Calculated properties

CCSD(T)//PBE0-D3(BJ) predicts that the gas-phase reaction Si(NMe2)3(NSi2H6) → Si(NMe2)3 + NSi2H6 (NSi2H6: disilylamido) (remark: not checked against measurements) has a BDE at 298 K of 507.0 kJ mol⁻¹.
CCSD(T)//PBE0-D3(BJ) predicts that the gas-phase reaction MnBr(CO)5 → Mn(CO)5 + Br (remark: a large T1 diagnostic) has a BDE at 298 K of 277.9 kJ mol⁻¹.
ωB97M(2)//PBE0-D3(BJ) gives the gas-phase reaction VPh4 → VPh3 + Ph (remark: not checked against measurements) a BDE at 298 K of 288.6 kJ mol⁻¹.
ωB97M-V//PBE0-D3(BJ) predicts that the gas-phase reaction TiHCl3 → TiCl3 + H (remark: not checked against measurements) has a BDE at 298 K of 200.9 kJ mol⁻¹, a reaction Gibbs energy, Δ_rG, at T = 298 K and p = 1 bar of 167 kJ mol⁻¹, a reaction Gibbs energy, Δ_rG, at T = 500 K and p = 1 bar of 145 kJ mol⁻¹ and a reaction Gibbs energy, Δ_rG, at T = 700 K and p = 1 bar of 122 kJ mol⁻¹.
PBE0-D3(BJ) gives the gas-phase reaction Ge(OMe)4 → Ge(OMe)3 + OMe (remark: not checked against measurements) a BDE at 298 K of 352.0 kJ mol⁻¹ and an entropy change of the reaction at 298 K and 1 bar of 181 J/(mol K).
PBE0-D3(BJ) predicts that the gas-phase reaction Sn(nPr)Cl3 → SnCl3 + nPr has a BDE at 298 K of 265.3 kJ mol⁻¹ and an entropy change of the reaction at 298 K and 1 bar of 187 J/(mol K).
PBE0-D3(BJ) predicts that the gas-phase reaction HfF4(PMe3) → HfF4 + PMe3 (remark: not checked against measurements) has a BDE at 298 K of 89.0 kJ mol⁻¹ and an entropy change of the reaction at 298 K and 1 bar of 143 J/(mol K).
PBE0-D3(BJ) predicts that the gas-phase reaction BCl3(SMe2) → BCl3 + Me2S (remark: this method missed its lab check) has a BDE at 298 K of 73.5 kJ mol⁻¹ and an entropy change of the reaction at 298 K and 1 bar of 162 J/(mol K).
PBE0-D3(BJ) predicts that the gas-phase reaction TaH4 → TaH3 + H (remark: not checked against measurements; spin-orbit coupling is treated only roughly) has a BDE at 298 K of 292.2 kJ mol⁻¹ and an entropy change of the reaction at 298 K and 1 bar of 115 J/(mol K).
ωB97M(2)//PBE0-D3(BJ) predicts that the gas-phase reaction ZnH2 → ZnH + H has a BDE at 298 K of 332.9 kJ mol⁻¹.
PBE0-D3(BJ) gives the gas-phase reaction RhCp(chd) → RhCp + chd (chd: 1,3-cyclohexadiene) (remark: not checked against measurements) a BDE at 298 K of 326.5 kJ mol⁻¹ and an entropy change of the reaction at 298 K and 1 bar of 194 J/(mol K).
CCSD(T)//PBE0-D3(BJ) gives the gas-phase reaction InMe2(hmds) → InMe2 + hmds (hmds: bis(trimethylsilyl)amido) (remark: not checked against measurements) a BDE at 298 K of 360.8 kJ mol⁻¹.